crystal, system, functional, remark, decadic logarithm of the reactive sticking coefficient at 300 °C in the absence of blocking by the layer
the reaction H2O* → OH* + H* on Ru(0001) precovered with 1.9 (Cp) per nm², 1.59 nm² cell, harmonic transition-state theory on rev-vdW-DF2, this method missed its lab check on clean surfaces' barriers; any barrier to entering the layer is left out, -2.9